Simulation summary

## hafnium zirconium oxide (HfZr3O) [R3]
r2SCAN results
calculated density: 8.23 g/cc
signed distance to the hull of all other phases (positive above): 2 meV/atom
cohesive energy of the solid: 6.47 eV/atom
density of states at the Fermi level: 0.30 per eV per atom

## La-Ir compound LaIr3 [R-3m]
r2SCAN results
calculated density: 16.02 g/cc
signed distance to the hull of all other phases (positive above): 4 meV/atom
cohesive energy of the solid: 6.91 eV/atom
density of states at the Fermi level: 0.81 per eV per atom

## protactinium tin antimonide (Pa2SnSb3) [P-4m2]
r2SCAN results
calculated density: 9.60 g/cc
signed distance to the hull of all other phases (positive above): -12 meV/atom
cohesive energy of the solid: 4.53 eV/atom
density of states at the Fermi level: 0.69 per eV per atom

## Ag2 Ge1 Mg1 O4 [Pc]
r2SCAN+rVV10 results
calculated density: 5.76 g/cc
signed distance to the hull of all other phases (positive above): 54 meV/atom
cohesive energy of the solid: 4.46 eV/atom

## sodium thallium barium oxide (NaTlBaO3) [C2/c]
r2SCAN results
calculated density: 7.02 g/cc
signed distance to the hull of all other phases (positive above): -2 meV/atom
cohesive energy of the solid: 4.00 eV/atom

## D022 TaPd3
LDA results
calculated density: 14.24 g/cc
signed distance to the hull of all other phases (positive above): -67 meV/atom
density of states at the Fermi level: 0.34 per eV per atom

## Fe-In-Sn compound Fe3InSn2 [P6/mmm]
r2SCAN results
calculated density: 7.94 g/cc
cohesive energy of the solid: 3.77 eV/atom
density of states at the Fermi level: 0.40 per eV per atom

## Li4Pd2Sn [R-3m]
r2SCAN+rVV10 results
calculated density: 5.48 g/cc
signed distance to the hull of all other phases (positive above): 47 meV/atom
cohesive energy of the solid: 3.11 eV/atom
density of states at the Fermi level: 0.32 per eV per atom

## titanium copper silicide (TiCuSi) [Pnma]
r2SCAN results
calculated density: 5.68 g/cc
signed distance to the hull of all other phases (positive above): -41 meV/atom
cohesive energy of the solid: 4.98 eV/atom
density of states at the Fermi level: 0.56 per eV per atom

## MnIr3 [I4/mmm]
r2SCAN results
calculated density: 18.80 g/cc
signed distance to the hull of all other phases (positive above): 16 meV/atom
cohesive energy of the solid: 6.37 eV/atom
density of states at the Fermi level: 0.88 per eV per atom

## Ge1 Te6 V1 [C2/m]
r2SCAN results
calculated density: 5.93 g/cc
signed distance to the hull of all other phases (positive above): 34 meV/atom
cohesive energy of the solid: 2.96 eV/atom

## magnesium niobium nitride (Mg2NbN3) [Cmc2_1]
r2SCAN results
calculated density: 3.86 g/cc
signed distance to the hull of all other phases (positive above): 44 meV/atom
cohesive energy of the solid: 5.23 eV/atom

## B32 C16 Fe1 La16 Pd31 [I-42m]
r2SCAN results
calculated density: 7.89 g/cc
signed distance to the hull of all other phases (positive above): 34 meV/atom
cohesive energy of the solid: 5.93 eV/atom
density of states at the Fermi level: 0.35 per eV per atom

## magnesium vanadium oxide (Mg3V2O8) [C2/m]
r2SCAN results
calculated density: 3.21 g/cc
signed distance to the hull of all other phases (positive above): 118 meV/atom
cohesive energy of the solid: 5.58 eV/atom
measured: Mg3V2O8 (orthorhombic, Cmce): density 3.473 g/cm³ (calculated from X-ray cell)

## LiPbI3 [R-3]
r2SCAN results
calculated density: 5.19 g/cc
signed distance to the hull of all other phases (positive above): 38 meV/atom
cohesive energy of the solid: 2.61 eV/atom

## LuIn2 [Cmmm]
r2SCAN results
calculated density: 9.31 g/cc
signed distance to the hull of all other phases (positive above): -13 meV/atom
cohesive energy of the solid: 3.52 eV/atom
density of states at the Fermi level: 0.40 per eV per atom

## scandium tantalum carbide (ScTaC) [P-3m1]
r2SCAN results
calculated density: 8.55 g/cc
signed distance to the hull of all other phases (positive above): 4 meV/atom
cohesive energy of the solid: 7.17 eV/atom
density of states at the Fermi level: 0.36 per eV per atom

## B2 YMg [Pm-3m]
r2SCAN results
calculated density: 3.39 g/cc
signed distance to the hull of all other phases (positive above): -25 meV/atom
cohesive energy of the solid: 3.04 eV/atom
density of states at the Fermi level: 1.18 per eV per atom

## silver zinc aluminum telluride (AgZn2AlTe4) [I-4]
r2SCAN+rVV10 results
calculated density: 5.51 g/cc
signed distance to the hull of all other phases (positive above): 12 meV/atom
cohesive energy of the solid: 2.97 eV/atom

## Zn3Mo2O9 [P21/m]
PBEsol results
calculated density: 4.30 g/cc
signed distance to the hull of all other phases (positive above): 13 meV/atom

## Ir2Ge3 [R-3c]
r2SCAN results
calculated density: 11.09 g/cc
signed distance to the hull of all other phases (positive above): 78 meV/atom
cohesive energy of the solid: 5.40 eV/atom
density of states at the Fermi level: 0.61 per eV per atom

## Cd2 O14 P4 Si1 [C2/c]
r2SCAN results
calculated density: 3.65 g/cc
signed distance to the hull of all other phases (positive above): 4 meV/atom
cohesive energy of the solid: 5.17 eV/atom

## LaNiBN [P4/nmm]
r2SCAN results
calculated density: 7.12 g/cc
signed distance to the hull of all other phases (positive above): 4 meV/atom
cohesive energy of the solid: 5.93 eV/atom
density of states at the Fermi level: 0.44 per eV per atom

## N3 P1 Zn2 [Cmc2_1]
r2SCAN+rVV10 results
calculated density: 5.44 g/cc
signed distance to the hull of all other phases (positive above): -207 meV/atom
cohesive energy of the solid: 4.15 eV/atom